Relaxed structures from a DFT study of interstitial Be at the Ga core of the 30° Shockley partial in GaSb (F-43m)

They can include metastable forms and reference structures, such as a clean host or a free molecule. Learned potentials proposed many of the starting structures, and made any amorphous part.

The defect in the dipole's cell (BeGa288Sb288, charge +1), relaxed in r2SCAN:
577
Lattice="23.1983 -21.2788 1.0439 21.9976 21.2788 -0.9209 0 0 17.3492" pbc="T T T"
Sb 13.511 10.183 -0.391
Ga 16.037 11.053 -0.252
Ga 31.069 11.063 -0.313
Sb 18.601 6.637 -0.201
Sb 26.127 6.618 -0.168
Ga 21.112 7.509 -0.167
Ga 28.623 7.497 -0.225
Sb 21.082 10.165 -0.18
Sb 28.588 10.15 -0.23
Ga 23.588 11.044 -0.175
Sb 16.065 13.719 -0.221
Ga 26.089 14.585 -0.168
Ga 18.669 3.983 -0.128
Ga 26.207 3.962 -0.109
Sb 23.588 13.702 -0.136
Ga 18.589 14.591 -0.146
Sb 26.116 17.243 -0.086
Sb 18.655 17.25 -0.052
Ga 23.833 0.428 0.048
Ga 21.176 18.152 -0.028
Sb 14.015 -0.481 0.15
Ga 16.458 0.45 0.057
Ga 14.033 -3.145 0.305
Ga 29.072 -3.034 0.258
Sb 34.212 -3.866 0.427
Ga 11.606 -6.828 0.502
Ga 34.206 -6.555 0.531
Sb 11.623 -4.214 0.509
Sb 9.074 -7.583 0.64
Ga 6.604 -3.13 0.771
Ga 36.758 -3.058 0.928
Sb 6.646 -0.451 0.933
Ga 4.21 0.483 1.047
Sb 44.59 -0.458 1.187
Ga 42.114 0.448 1.257
Sb 4.563 3.124 1.306
Ga 7.119 3.993 1.373
Sb 36.95 -0.409 1.457
Sb 7.176 6.655 1.478
Ga 37.32 4.055 1.622
Sb 37.351 6.692 1.663
Ga 9.713 7.505 1.69
Sb 12.355 3.046 1.83
Sb 34.83 3.22 1.831
Ga 32.345 7.566 1.806
Sb 32.335 10.204 1.83
Ga 12.252 11.102 1.75
Ga 29.968 3.944 1.946
Ga 14.862 3.977 1.947
Sb 14.806 6.637 1.86
Sb 29.885 6.607 1.924
Sb 17.306 10.177 1.931
Ga 27.337 11.033 1.947
Sb 10.362 -0.674 2.004
Sb 32.482 -0.386 1.986
Sb 22.37 6.623 2.011
Ga 17.325 7.516 1.952
Ga 24.873 7.5 1.999
Sb 24.838 10.155 1.99
Ga 19.823 11.05 1.986
Sb 19.837 13.71 2.027
Sb 27.327 13.686 1.982
Ga 22.346 14.594 2.043
Ga 27.654 0.42 2.116
Sb 19.939 3.091 2.064
Sb 27.471 3.079 2.058
Ga 22.443 3.968 2.073
Sb 22.398 17.253 2.135
Ga 24.904 18.151 2.11
Sb 25.15 -0.45 2.198
Ga 20.096 0.441 2.239
Sb 17.607 -0.449 2.287
Ga 12.731 0.439 2.262
Sb 20.258 -18.166 2.389
Ga 22.763 -17.263 2.351
Sb 22.832 -14.607 2.434
Ga 25.343 -13.719 2.442
Ga 22.831 -6.637 2.439
Sb 22.772 -3.983 2.368
Ga 17.752 -3.103 2.395
Ga 25.276 -3.102 2.367
Ga 17.847 -13.708 2.498
Sb 17.851 -11.058 2.524
Sb 25.37 -11.059 2.474
Ga 20.35 -10.175 2.475
Ga 27.886 -10.175 2.518
Sb 20.329 -7.521 2.456
Sb 27.883 -7.515 2.49
Ga 15.311 -6.662 2.538
Sb 15.27 -4.007 2.482
Sb 30.36 -3.957 2.461
Ga 32.858 -2.983 2.511
Ga 30.398 -6.617 2.571
Ga 10.333 -3.263 2.615
Sb 32.938 -11.093 2.683
Ga 12.845 -10.224 2.663
Sb 12.831 -7.581 2.694
Sb 35.472 -7.496 2.735
Ga 7.821 -6.715 2.825
Ga 34.772 0.684 2.784
Sb 7.837 -4.071 2.885
Ga 38.004 -6.654 2.981
Ga 8.106 0.455 2.993
Sb 38.059 -3.99 3.075
Ga 40.607 -3.131 3.168
Sb 3.047 -0.459 3.22
Ga 0.575 0.457 3.29
Sb 40.884 -0.475 3.411
Sb 8.428 3.071 3.528
Ga 38.425 0.414 3.566
Sb 38.534 3.099 3.745
Ga 10.995 3.887 3.922
Sb 10.99 6.578 3.892
Ga 36.108 7.554 3.852
Sb 13.512 10.183 3.947
Ga 33.594 4.151 4.013
Sb 33.589 6.763 3.975
Ga 13.511 7.503 4.002
Ga 31.086 11.055 4.022
Sb 31.183 3.081 4.144
Sb 18.594 6.63 4.138
Ga 28.635 7.501 4.098
Sb 28.595 10.156 4.102
Ga 16.035 11.06 4.088
Sb 16.055 13.728 4.121
Ga 31.3 0.399 4.245
Sb 16.146 3.091 4.159
Ga 18.662 3.973 4.212
Ga 26.208 3.964 4.216
Sb 26.137 6.62 4.164
Ga 21.106 7.506 4.171
Sb 21.082 10.164 4.156
Ga 23.589 11.046 4.162
Sb 23.599 13.706 4.199
Ga 18.579 14.594 4.198
Ga 26.103 14.592 4.168
Sb 26.153 17.253 4.247
Sb 23.714 3.085 4.25
Sb 18.636 17.254 4.298
Ga 21.155 18.15 4.316
Sb 28.816 -0.452 4.365
Sb 21.398 -0.449 4.39
Ga 16.29 0.446 4.426
Ga 23.888 0.433 4.358
Sb 23.995 -18.158 4.514
Ga 26.517 -17.257 4.526
Ga 21.51 -3.102 4.526
Sb 13.788 -0.476 4.543
Ga 19.021 -17.267 4.577
Sb 26.593 -14.6 4.615
Ga 21.583 -13.72 4.611
Sb 21.599 -11.063 4.642
Ga 24.106 -10.179 4.638
Sb 24.09 -7.522 4.617
Ga 19.075 -6.644 4.627
Ga 26.601 -6.644 4.643
Sb 19.017 -3.99 4.561
Sb 26.546 -3.989 4.561
Ga 14.006 -3.126 4.645
Ga 29.055 -3.094 4.595
Sb 19.082 -14.611 4.65
Ga 29.117 -13.719 4.679
Sb 29.155 -11.054 4.701
Ga 16.602 -10.183 4.703
Sb 16.581 -7.534 4.691
Sb 34.237 -3.862 4.749
Sb 14.116 -11.09 4.798
Ga 31.681 -10.171 4.823
Sb 31.696 -7.493 4.764
Ga 11.543 -6.653 4.848
Ga 34.214 -6.551 4.861
Sb 11.519 -3.982 4.861
Sb 9.067 -7.575 4.977
Ga 6.664 -3.143 5.102
Sb 6.911 -0.476 5.211
Ga 36.803 -3.086 5.251
Ga 4.411 0.455 5.339
Ga 34.874 0.69 5.284
Sb 44.51 -0.46 5.557
Ga 42.033 0.449 5.644
Sb 4.59 3.113 5.633
Sb 37.172 -0.468 5.727
Ga 7.133 3.985 5.692
Sb 7.187 6.649 5.803
Ga 37.339 4.063 5.932
Sb 37.361 6.699 6.001
Ga 9.719 7.504 6.02
Sb 34.868 3.205 6.097
Ga 12.251 11.104 6.086
Sb 12.317 3.028 6.187
Sb 14.793 6.622 6.203
Ga 32.35 7.567 6.179
Sb 32.336 10.205 6.182
Ga 14.843 3.954 6.292
Ga 29.933 3.978 6.302
Sb 22.374 6.623 6.344
Sb 29.876 6.633 6.27
Ga 17.316 7.506 6.291
Ga 24.876 7.498 6.332
Sb 17.303 10.169 6.266
Sb 24.837 10.153 6.325
Ga 19.821 11.044 6.322
Ga 27.337 11.025 6.283
Sb 27.322 13.678 6.324
Sb 32.701 -0.397 6.399
Sb 19.945 3.092 6.398
Sb 27.45 3.085 6.4
Ga 22.447 3.968 6.408
Sb 19.84 13.704 6.359
Ga 22.35 14.592 6.375
Ga 24.914 18.156 6.434
Ga 20.124 0.441 6.532
Ga 27.58 0.43 6.528
Sb 22.407 17.252 6.462
Sb 17.643 -0.454 6.556
Sb 25.098 -0.457 6.566
Sb 20.245 -18.164 6.733
Ga 22.752 -17.262 6.694
Sb 22.766 -3.986 6.71
Ga 17.754 -3.107 6.718
Ga 25.269 -3.108 6.709
Sb 22.826 -14.606 6.774
Ga 17.853 -13.704 6.833
Ga 25.336 -13.713 6.783
Sb 25.368 -11.056 6.811
Ga 20.351 -10.174 6.816
Sb 20.326 -7.521 6.801
Sb 27.885 -7.514 6.827
Ga 22.828 -6.641 6.781
Sb 15.273 -4.012 6.801
Sb 30.37 -3.957 6.802
Ga 32.888 -3.028 6.848
Ga 12.566 0.423 6.763
Sb 17.853 -11.055 6.865
Ga 27.886 -10.175 6.859
Ga 15.318 -6.666 6.862
Ga 30.404 -6.621 6.906
Sb 32.939 -11.094 7.018
Ga 12.845 -10.226 6.964
Sb 12.835 -7.585 6.959
Sb 35.466 -7.494 7.074
Ga 10.303 -3.259 7.139
Ga 7.815 -6.726 7.17
Ga 37.997 -6.653 7.332
Sb 7.813 -4.086 7.259
Sb 38.042 -3.988 7.441
Ga 40.584 -3.118 7.52
Sb 3.1 -0.451 7.484
Ga 7.935 0.481 7.498
Ga 0.623 0.457 7.572
Sb 10.287 -0.667 7.751
Sb 40.771 -0.455 7.806
Sb 8.389 3.093 7.885
Ga 38.287 0.477 7.968
Sb 38.509 3.137 8.095
Sb 10.979 6.585 8.233
Ga 36.103 7.566 8.188
Ga 10.973 3.899 8.271
Ga 33.63 4.018 8.311
Sb 33.618 6.671 8.309
Ga 13.504 7.506 8.341
Sb 13.51 10.185 8.284
Ga 28.621 7.501 8.448
Sb 28.588 10.152 8.444
Ga 16.037 11.053 8.424
Ga 31.072 11.059 8.36
Ga 31.375 0.47 8.542
Sb 16.167 3.088 8.495
Sb 31.169 3.115 8.482
Ga 18.671 3.982 8.546
Sb 18.602 6.637 8.474
Sb 26.126 6.62 8.505
Ga 21.113 7.508 8.508
Sb 21.083 10.165 8.494
Ga 23.59 11.043 8.499
Sb 16.064 13.719 8.456
Sb 23.589 13.701 8.538
Ga 18.587 14.593 8.529
Ga 26.09 14.583 8.507
Sb 23.704 3.083 8.592
Ga 26.198 3.966 8.564
Sb 26.117 17.241 8.588
Sb 18.654 17.253 8.623
Ga 21.175 18.153 8.647
Sb 21.338 -0.45 8.742
Sb 28.889 -0.449 8.683
Ga 16.462 0.45 8.732
Ga 23.83 0.429 8.718
Sb 24.005 -18.159 8.843
Sb 14.017 -0.481 8.824
Ga 19.014 -17.267 8.922
Ga 26.527 -17.261 8.852
Sb 26.597 -14.604 8.944
Sb 19.001 -3.987 8.901
Sb 26.55 -3.985 8.899
Ga 21.496 -3.103 8.866
Ga 29.062 -3.097 8.934
Sb 19.077 -14.609 8.991
Ga 21.579 -13.721 8.952
Ga 29.124 -13.732 9.01
Sb 21.601 -11.064 8.98
Sb 29.155 -11.065 9.037
Ga 16.591 -10.185 9.042
Ga 24.107 -10.178 8.978
Sb 16.564 -7.532 9.033
Sb 24.094 -7.522 8.955
Ga 19.06 -6.642 8.967
Ga 26.606 -6.642 8.98
Ga 14.034 -3.145 8.979
Sb 14.092 -11.064 9.136
Sb 31.688 -7.501 9.106
Sb 34.221 -3.881 9.106
Ga 31.678 -10.178 9.16
Ga 11.607 -6.829 9.176
Ga 34.206 -6.566 9.207
Sb 11.624 -4.215 9.183
Sb 9.076 -7.586 9.313
Ga 6.604 -3.13 9.445
Ga 36.766 -3.048 9.606
Sb 6.647 -0.452 9.608
Ga 4.211 0.483 9.723
Sb 44.587 -0.458 9.865
Ga 42.108 0.445 9.939
Sb 4.563 3.124 9.981
Ga 7.119 3.993 10.048
Sb 36.939 -0.404 10.098
Sb 7.176 6.654 10.153
Ga 37.314 4.055 10.301
Sb 37.351 6.693 10.338
Ga 9.713 7.504 10.366
Ga 12.251 11.101 10.427
Sb 12.356 3.046 10.504
Sb 34.828 3.221 10.503
Sb 14.806 6.638 10.534
Ga 32.355 7.562 10.48
Sb 32.337 10.202 10.504
Ga 14.863 3.977 10.621
Sb 29.881 6.633 10.609
Ga 17.325 7.516 10.627
Sb 17.307 10.176 10.606
Ga 27.339 11.029 10.625
Sb 10.363 -0.674 10.678
Sb 19.941 3.091 10.74
Sb 27.455 3.085 10.738
Ga 29.938 3.978 10.675
Sb 22.371 6.622 10.686
Ga 24.874 7.499 10.677
Sb 24.839 10.155 10.665
Ga 19.823 11.049 10.66
Sb 19.837 13.709 10.7
Sb 27.329 13.683 10.657
Ga 22.347 14.593 10.717
Sb 32.503 -0.443 10.784
Ga 27.612 0.431 10.843
Ga 22.444 3.967 10.752
Sb 22.399 17.252 10.809
Ga 24.905 18.15 10.784
Sb 25.122 -0.455 10.883
Ga 12.732 0.439 10.936
Ga 20.101 0.441 10.917
Ga 22.761 -17.265 11.027
Sb 22.768 -3.985 11.044
Ga 25.272 -3.107 11.048
Sb 17.611 -0.448 10.963
Sb 20.257 -18.167 11.066
Sb 22.83 -14.609 11.11
Ga 25.341 -13.722 11.118
Sb 25.366 -11.064 11.149
Sb 20.327 -7.522 11.132
Ga 22.829 -6.64 11.115
Sb 30.345 -3.978 11.149
Ga 17.753 -3.103 11.07
Ga 17.845 -13.708 11.174
Sb 17.851 -11.058 11.199
Ga 20.349 -10.175 11.151
Ga 27.882 -10.184 11.194
Sb 27.874 -7.525 11.167
Ga 15.312 -6.662 11.213
Ga 30.389 -6.637 11.248
Sb 15.271 -4.007 11.157
Ga 32.854 -3.057 11.2
Ga 12.845 -10.222 11.339
Ga 10.333 -3.264 11.289
Ga 34.793 0.698 11.284
Sb 32.937 -11.095 11.359
Sb 12.832 -7.58 11.369
Sb 35.469 -7.497 11.416
Ga 7.822 -6.716 11.498
Sb 7.837 -4.072 11.559
Ga 38.003 -6.655 11.658
Ga 8.107 0.455 11.668
Sb 38.057 -3.992 11.753
Ga 40.605 -3.13 11.843
Sb 3.048 -0.459 11.895
Ga 0.575 0.456 11.965
Sb 40.865 -0.474 12.092
Ga 38.393 0.395 12.215
Sb 8.428 3.071 12.203
Sb 38.529 3.085 12.418
Ga 36.106 7.556 12.526
Ga 10.995 3.887 12.597
Sb 10.99 6.577 12.567
Sb 13.512 10.182 12.623
Ga 33.602 4.158 12.655
Sb 33.586 6.769 12.661
Ga 13.511 7.502 12.677
Ga 31.086 11.056 12.695
Sb 16.147 3.091 12.834
Sb 31.187 3.094 12.834
Sb 18.594 6.63 12.812
Sb 26.137 6.62 12.843
Ga 21.107 7.506 12.847
Ga 28.635 7.502 12.793
Sb 21.083 10.164 12.831
Sb 28.596 10.157 12.784
Ga 23.59 11.046 12.837
Ga 16.035 11.059 12.763
Sb 16.056 13.726 12.796
Ga 26.104 14.592 12.843
Sb 23.715 3.085 12.931
Ga 18.663 3.973 12.888
Ga 26.209 3.964 12.91
Sb 23.6 13.705 12.873
Ga 18.58 14.591 12.871
Sb 26.154 17.253 12.922
Ga 31.263 0.417 12.959
Sb 18.638 17.25 12.97
Ga 21.155 18.149 12.99
Sb 28.794 -0.452 13.068
Sb 21.399 -0.448 13.073
Ga 16.291 0.446 13.101
Ga 23.89 0.434 13.056
Sb 23.995 -18.16 13.19
Ga 26.517 -17.257 13.201
Sb 19.017 -3.99 13.236
Sb 26.543 -3.991 13.241
Ga 21.51 -3.102 13.204
Sb 13.789 -0.476 13.218
Ga 19.014 -17.272 13.251
Sb 19.079 -14.614 13.325
Sb 26.592 -14.601 13.291
Ga 21.58 -13.722 13.286
Sb 21.597 -11.065 13.317
Ga 24.104 -10.18 13.314
Sb 24.087 -7.524 13.294
Ga 19.075 -6.644 13.303
Ga 26.598 -6.646 13.321
Ga 14.007 -3.125 13.32
Ga 29.051 -3.095 13.285
Ga 29.117 -13.72 13.355
Sb 29.154 -11.056 13.377
Ga 16.602 -10.183 13.379
Sb 16.581 -7.533 13.367
Sb 31.693 -7.496 13.443
Sb 34.231 -3.867 13.446
Sb 14.116 -11.089 13.474
Ga 31.679 -10.173 13.499
Ga 11.543 -6.653 13.523
Ga 34.21 -6.554 13.544
Sb 11.519 -3.982 13.536
Sb 9.067 -7.575 13.651
Ga 6.665 -3.144 13.776
Ga 34.797 0.672 13.795
Ga 36.799 -3.079 13.924
Sb 6.912 -0.476 13.885
Ga 4.412 0.455 14.013
Sb 44.508 -0.46 14.231
Ga 42.031 0.449 14.312
Sb 4.591 3.113 14.307
Sb 37.116 -0.452 14.396
Ga 7.134 3.985 14.367
Sb 7.188 6.649 14.478
Ga 37.33 4.048 14.601
Sb 37.355 6.687 14.673
Ga 9.72 7.504 14.696
Sb 34.851 3.193 14.768
Ga 12.251 11.104 14.763
Sb 12.317 3.027 14.862
Sb 14.794 6.621 14.877
Ga 32.339 7.577 14.853
Sb 17.303 10.168 14.94
Sb 32.334 10.212 14.859
Ga 14.843 3.953 14.967
Ga 29.961 3.952 15.029
Sb 22.373 6.623 15.021
Sb 29.88 6.614 14.957
Ga 17.316 7.506 14.965
Ga 24.875 7.499 15.011
Sb 24.837 10.153 15.001
Ga 19.821 11.043 14.996
Ga 27.336 11.028 14.962
Sb 19.841 13.703 15.033
Sb 27.322 13.68 15.001
Ga 22.351 14.592 15.049
Sb 19.945 3.092 15.074
Sb 27.465 3.078 15.081
Ga 22.447 3.968 15.087
Sb 22.408 17.251 15.135
Ga 24.914 18.156 15.108
Sb 17.641 -0.454 15.233
Sb 32.628 -0.328 15.162
Ga 20.122 0.442 15.212
Sb 25.12 -0.452 15.257
Ga 27.613 0.422 15.271
Sb 20.243 -18.166 15.406
Ga 22.752 -17.262 15.368
Sb 22.825 -14.606 15.449
Sb 22.768 -3.985 15.387
Ga 17.754 -3.107 15.394
Ga 25.271 -3.103 15.392
Ga 12.565 0.423 15.437
Ga 17.848 -13.71 15.507
Ga 25.336 -13.712 15.458
Sb 17.851 -11.059 15.54
Sb 25.369 -11.054 15.486
Ga 20.349 -10.176 15.491
Ga 27.886 -10.171 15.534
Sb 20.326 -7.522 15.476
Sb 27.887 -7.509 15.503
Ga 15.317 -6.665 15.537
Ga 22.828 -6.639 15.458
Sb 15.273 -4.011 15.476
Sb 30.374 -3.945 15.486
Ga 32.879 -2.973 15.519
Ga 12.845 -10.226 15.64
Sb 12.835 -7.585 15.634
Ga 30.404 -6.61 15.581
Sb 32.939 -11.094 15.694
Sb 35.466 -7.495 15.752
Ga 7.815 -6.726 15.845
Ga 10.303 -3.259 15.814
Sb 7.813 -4.085 15.934
Ga 37.997 -6.651 16.005
Sb 38.041 -3.985 16.112
Ga 40.586 -3.127 16.192
Sb 3.102 -0.451 16.156
Ga 0.625 0.458 16.243
Ga 7.935 0.481 16.173
Sb 10.286 -0.667 16.426
Sb 40.777 -0.464 16.475
Ga 38.294 0.464 16.635
Sb 8.389 3.093 16.56
Sb 38.504 3.129 16.766
Ga 10.973 3.899 16.946
Sb 10.98 6.585 16.908
Ga 36.104 7.561 16.86
Ga 34.723 0.901 17.037
Ga 33.564 4.039 16.989
Sb 33.61 6.686 16.983
Ga 13.504 7.505 17.015
Be 31.378 0.474 17.226
Sb 31.184 2.944 17.155
Sb 16.166 3.088 17.169
Sb 23.709 3.082 17.268
Sb 21.341 -0.449 17.419
Sb 29.061 -0.384 17.36
Sb 24.007 -18.159 17.517
Ga 26.528 -17.26 17.526
Ga 21.496 -3.102 17.541
Ga 19.014 -17.269 17.595
Sb 26.598 -14.602 17.618
Ga 21.579 -13.72 17.626
Sb 24.103 -7.514 17.63
Ga 19.06 -6.642 17.642
Sb 19.001 -3.987 17.575
Sb 26.571 -3.966 17.573
Sb 19.076 -14.611 17.665
Ga 29.125 -13.729 17.685
Sb 21.603 -11.062 17.655
Sb 29.156 -11.061 17.711
Ga 16.59 -10.186 17.716
Ga 24.11 -10.172 17.652
Sb 16.564 -7.533 17.707
Ga 26.614 -6.624 17.655
Sb 14.092 -11.068 17.81
Ga 31.679 -10.173 17.834
Sb 31.69 -7.495 17.779
